CaPd5 [P6/mmm] by r²SCAN+rVV10 -> spin polarisation of the current, negative for the minority spin 0.0 %, root-mean-square Fermi velocity 4.44 10⁵ m/s, lowest plasma frequency of any direction 4.56 eV, resistivity times mean free path 9.6 10⁻¹⁶ Ω m², resistivity times mean free path, along the best axis 6.7 10⁻¹⁶ Ω m², resistivity times mean free path, along the worst axis 12.2 10⁻¹⁶ Ω m²
orthorhombic AlY2Ge2 [Immm] by DFT-r2SCAN -> spin polarisation of the current, negative for the minority spin 0.0 %, lowest plasma frequency of any direction 3.21 eV, highest plasma frequency of any direction 5.57 eV, resistivity times mean free path 15.9 10⁻¹⁶ Ω m², resistivity times mean free path, along the best axis 10.7 10⁻¹⁶ Ω m², resistivity times mean free path, along the worst axis 24.3 10⁻¹⁶ Ω m²
monoclinic Y3CI4 [C2/m] by r²SCAN+rVV10 -> spin polarisation of the current, negative for the minority spin 0.0 %, root-mean-square Fermi velocity 3.20 10⁵ m/s, lowest plasma frequency of any direction 0.48 eV, resistivity times mean free path 60.6 10⁻¹⁶ Ω m², resistivity times mean free path, along the best axis 22.5 10⁻¹⁶ Ω m², resistivity times mean free path, along the worst axis 594.4 10⁻¹⁶ Ω m²
hexagonal Pa5Si3 [P63/mcm] by DFT-r2SCAN -> spin polarisation of the current, negative for the minority spin -5 %, lowest plasma frequency of any direction 1.86 eV, highest plasma frequency of any direction 3.11 eV, resistivity times mean free path 19.4 10⁻¹⁶ Ω m², resistivity times mean free path, along the best axis 11.9 10⁻¹⁶ Ω m², resistivity times mean free path, along the worst axis 28.3 10⁻¹⁶ Ω m²
trigonal Ti2Zr8Sb7 [P312] by DFT-r2SCAN -> spin polarisation of the current, negative for the minority spin 0.0 %, lowest plasma frequency of any direction 1.93 eV, highest plasma frequency of any direction 2.20 eV, resistivity times mean free path 30.4 10⁻¹⁶ Ω m², resistivity times mean free path, along the best axis 28.1 10⁻¹⁶ Ω m², resistivity times mean free path, along the worst axis 31.7 10⁻¹⁶ Ω m²
rhombohedral Cu9S5 [R-3m] by r²SCAN+rVV10 -> spin polarisation of the current, negative for the minority spin 0.0 %, root-mean-square Fermi velocity 2.90 10⁵ m/s, lowest plasma frequency of any direction 1.44 eV, resistivity times mean free path 30.1 10⁻¹⁶ Ω m², resistivity times mean free path, along the best axis 23.8 10⁻¹⁶ Ω m², resistivity times mean free path, along the worst axis 64.2 10⁻¹⁶ Ω m²
Ti2NiN [Cmcm] by DFT-r2SCAN -> spin polarisation of the current, negative for the minority spin 0.0 %, lowest plasma frequency of any direction 3.25 eV, highest plasma frequency of any direction 3.88 eV, resistivity times mean free path 11.0 10⁻¹⁶ Ω m², resistivity times mean free path, along the best axis 10.3 10⁻¹⁶ Ω m², resistivity times mean free path, along the worst axis 12.5 10⁻¹⁶ Ω m²
rhombohedral PbTlPd3S2 [R-3m] by DFT-r2SCAN -> spin polarisation of the current, negative for the minority spin 0.0 %, lowest plasma frequency of any direction 2.60 eV, highest plasma frequency of any direction 2.66 eV, resistivity times mean free path 23.5 10⁻¹⁶ Ω m², resistivity times mean free path, along the best axis 22.4 10⁻¹⁶ Ω m², resistivity times mean free path, along the worst axis 26.1 10⁻¹⁶ Ω m²
orthorhombic Co2MoU [P2221] by DFT-r2SCAN -> spin polarisation of the current, negative for the minority spin 0.0 %, lowest plasma frequency of any direction 1.53 eV, highest plasma frequency of any direction 1.92 eV, resistivity times mean free path 23.0 10⁻¹⁶ Ω m², resistivity times mean free path, along the best axis 19.4 10⁻¹⁶ Ω m², resistivity times mean free path, along the worst axis 26.0 10⁻¹⁶ Ω m²
tetragonal NiNb4P [P4/mcc] by r²SCAN+rVV10 -> spin polarisation of the current, negative for the minority spin 0.0 %, root-mean-square Fermi velocity 2.64 10⁵ m/s, lowest plasma frequency of any direction 2.65 eV, resistivity times mean free path 16.1 10⁻¹⁶ Ω m², resistivity times mean free path, along the best axis 12.0 10⁻¹⁶ Ω m², resistivity times mean free path, along the worst axis 19.5 10⁻¹⁶ Ω m²
YCoSn [Pnma] by DFT-r2SCAN -> spin polarisation of the current, negative for the minority spin 0.0 %, lowest plasma frequency of any direction 1.38 eV, highest plasma frequency of any direction 1.66 eV, resistivity times mean free path 44.7 10⁻¹⁶ Ω m², resistivity times mean free path, along the best axis 41.6 10⁻¹⁶ Ω m², resistivity times mean free path, along the worst axis 50.1 10⁻¹⁶ Ω m²
tetragonal FeNb2H2 [I4/mmm] by DFT-r2SCAN -> spin polarisation of the current, negative for the minority spin 0.0 %, lowest plasma frequency of any direction 3.17 eV, highest plasma frequency of any direction 3.74 eV, resistivity times mean free path 14.1 10⁻¹⁶ Ω m², resistivity times mean free path, along the best axis 13.1 10⁻¹⁶ Ω m², resistivity times mean free path, along the worst axis 16.8 10⁻¹⁶ Ω m²
orthorhombic Ru3Hf2LuSi3 [Amm2] by r²SCAN+rVV10 -> spin polarisation of the current, negative for the minority spin 0.0 %, root-mean-square Fermi velocity 5.99 10⁵ m/s, lowest plasma frequency of any direction 1.44 eV, resistivity times mean free path 20.2 10⁻¹⁶ Ω m², resistivity times mean free path, along the best axis 7.8 10⁻¹⁶ Ω m², resistivity times mean free path, along the worst axis 121.0 10⁻¹⁶ Ω m²
monoclinic Al7Cu7Pt2 [C2/m] by DFT-r2SCAN -> spin polarisation of the current, negative for the minority spin 0.0 %, lowest plasma frequency of any direction 4.36 eV, highest plasma frequency of any direction 5.02 eV, resistivity times mean free path 16.9 10⁻¹⁶ Ω m², resistivity times mean free path, along the best axis 15.3 10⁻¹⁶ Ω m², resistivity times mean free path, along the worst axis 18.0 10⁻¹⁶ Ω m²
hexagonal Pt3IrSrBa3 [P63/mmc] by r²SCAN+rVV10 -> spin polarisation of the current, negative for the minority spin 0.0 %, root-mean-square Fermi velocity 5.54 10⁵ m/s, lowest plasma frequency of any direction 1.49 eV, resistivity times mean free path 44.5 10⁻¹⁶ Ω m², resistivity times mean free path, along the best axis 22.4 10⁻¹⁶ Ω m², resistivity times mean free path, along the worst axis 88.2 10⁻¹⁶ Ω m²
orthorhombic CoErSi2 [Cmcm] by r²SCAN+rVV10 -> spin polarisation of the current, negative for the minority spin 0.0 %, root-mean-square Fermi velocity 5.69 10⁵ m/s, lowest plasma frequency of any direction 2.76 eV, resistivity times mean free path 12.5 10⁻¹⁶ Ω m², resistivity times mean free path, along the best axis 8.4 10⁻¹⁶ Ω m², resistivity times mean free path, along the worst axis 33.9 10⁻¹⁶ Ω m²
orthorhombic IrTa [Pmma] by DFT-r2SCAN -> spin polarisation of the current, negative for the minority spin 0.0 %, lowest plasma frequency of any direction 4.26 eV, highest plasma frequency of any direction 6.33 eV, resistivity times mean free path 9.2 10⁻¹⁶ Ω m², resistivity times mean free path, along the best axis 6.5 10⁻¹⁶ Ω m², resistivity times mean free path, along the worst axis 13.0 10⁻¹⁶ Ω m²
tetragonal InCo2Sc2 [P4/mbm] by DFT-r2SCAN -> spin polarisation of the current, negative for the minority spin 20 %, lowest plasma frequency of any direction 2.67 eV, highest plasma frequency of any direction 3.62 eV, resistivity times mean free path 17.2 10⁻¹⁶ Ω m², resistivity times mean free path, along the best axis 14.6 10⁻¹⁶ Ω m², resistivity times mean free path, along the worst axis 18.9 10⁻¹⁶ Ω m²
Sc6ReTe2 [P-62m] by DFT-r2SCAN -> spin polarisation of the current, negative for the minority spin 0.0 %, lowest plasma frequency of any direction 1.81 eV, highest plasma frequency of any direction 2.09 eV, resistivity times mean free path 27.2 10⁻¹⁶ Ω m², resistivity times mean free path, along the best axis 22.3 10⁻¹⁶ Ω m², resistivity times mean free path, along the worst axis 30.5 10⁻¹⁶ Ω m²
orthorhombic SnPtSr [Pnma] by r²SCAN+rVV10 -> spin polarisation of the current, negative for the minority spin 0.0 %, root-mean-square Fermi velocity 5.46 10⁵ m/s, lowest plasma frequency of any direction 2.91 eV, resistivity times mean free path 23.8 10⁻¹⁶ Ω m², resistivity times mean free path, along the best axis 19.4 10⁻¹⁶ Ω m², resistivity times mean free path, along the worst axis 31.9 10⁻¹⁶ Ω m²
LiIrAl2 [Fm-3m] by DFT-r2SCAN -> spin polarisation of the current, negative for the minority spin 0.0 %, lowest plasma frequency of any direction 7.32 eV, highest plasma frequency of any direction 7.32 eV, resistivity times mean free path 8.4 10⁻¹⁶ Ω m², resistivity times mean free path, along the best axis 8.4 10⁻¹⁶ Ω m², resistivity times mean free path, along the worst axis 8.4 10⁻¹⁶ Ω m²
orthorhombic W2NbPb2O8 [Pmmm] by DFT-r2SCAN -> spin polarisation of the current, negative for the minority spin 0.0 %, lowest plasma frequency of any direction 1.60 eV, highest plasma frequency of any direction 4.90 eV, resistivity times mean free path 18.5 10⁻¹⁶ Ω m², resistivity times mean free path, along the best axis 12.0 10⁻¹⁶ Ω m², resistivity times mean free path, along the worst axis 108.1 10⁻¹⁶ Ω m²
hexagonal PtBaP [P-6m2] by DFT-r2SCAN -> spin polarisation of the current, negative for the minority spin 0.0 %, lowest plasma frequency of any direction 1.20 eV, highest plasma frequency of any direction 5.66 eV, resistivity times mean free path 16.9 10⁻¹⁶ Ω m², resistivity times mean free path, along the best axis 11.9 10⁻¹⁶ Ω m², resistivity times mean free path, along the worst axis 107.8 10⁻¹⁶ Ω m²
AuTiTe5 [Cmcm] by r²SCAN+rVV10 -> spin polarisation of the current, negative for the minority spin 0.0 %, root-mean-square Fermi velocity 7.96 10⁵ m/s, lowest plasma frequency of any direction 0.31 eV, resistivity times mean free path 43.5 10⁻¹⁶ Ω m², resistivity times mean free path, along the best axis 20.2 10⁻¹⁶ Ω m², highest plasma frequency 4.58 eV
rhombohedral Hg4Ca3Po [R-3m] by DFT-r2SCAN -> spin polarisation of the current, negative for the minority spin 0.0 %, lowest plasma frequency of any direction 0.51 eV, highest plasma frequency of any direction 3.80 eV, resistivity times mean free path 34.7 10⁻¹⁶ Ω m², resistivity times mean free path, along the best axis 23.6 10⁻¹⁶ Ω m², resistivity times mean free path, along the worst axis 619.0 10⁻¹⁶ Ω m²
cubic NiSb2 [Pa-3] by DFT-r2SCAN -> spin polarisation of the current, negative for the minority spin 0.0 %
tetragonal Ni2YSi2 [I4/mmm] by DFT-r2SCAN -> spin polarisation of the current, negative for the minority spin 0.0 %
orthorhombic Ga7Ni4Y3 [Immm] by DFT-r2SCAN -> spin polarisation of the current, negative for the minority spin 0.0 %, lowest plasma frequency of any direction 2.66 eV, highest plasma frequency of any direction 4.93 eV, resistivity times mean free path 14.8 10⁻¹⁶ Ω m², resistivity times mean free path, along the best axis 9.8 10⁻¹⁶ Ω m², resistivity times mean free path, along the worst axis 28.6 10⁻¹⁶ Ω m²
hexagonal Zn3Sc [P63/mmc] by r²SCAN+rVV10 -> spin polarisation of the current, negative for the minority spin 0.0 %, root-mean-square Fermi velocity 5.82 10⁵ m/s, lowest plasma frequency of any direction 4.58 eV, resistivity times mean free path 13.3 10⁻¹⁶ Ω m², resistivity times mean free path, along the best axis 11.4 10⁻¹⁶ Ω m², resistivity times mean free path, along the worst axis 14.5 10⁻¹⁶ Ω m²
YThPt2Ge4 [Immm] by DFT-r2SCAN -> spin polarisation of the current, negative for the minority spin 0.0 %, lowest plasma frequency of any direction 2.11 eV, highest plasma frequency of any direction 3.67 eV, resistivity times mean free path 31.8 10⁻¹⁶ Ω m², resistivity times mean free path, along the best axis 22.5 10⁻¹⁶ Ω m², resistivity times mean free path, along the worst axis 55.2 10⁻¹⁶ Ω m²
Ca2Au2SiAs [P-6m2] by r²SCAN+rVV10 -> spin polarisation of the current, negative for the minority spin 0.0 %, root-mean-square Fermi velocity 6.48 10⁵ m/s, lowest plasma frequency of any direction 1.48 eV, resistivity times mean free path 22.3 10⁻¹⁶ Ω m², resistivity times mean free path, along the best axis 16.7 10⁻¹⁶ Ω m², resistivity times mean free path, along the worst axis 67.0 10⁻¹⁶ Ω m²
monoclinic Sc2Y3Ge3 [Cm] by DFT-r2SCAN -> spin polarisation of the current, negative for the minority spin 41 %, lowest plasma frequency of any direction 1.39 eV, highest plasma frequency of any direction 1.57 eV, resistivity times mean free path 46.8 10⁻¹⁶ Ω m², resistivity times mean free path, along the best axis 37.0 10⁻¹⁶ Ω m², resistivity times mean free path, along the worst axis 58.4 10⁻¹⁶ Ω m²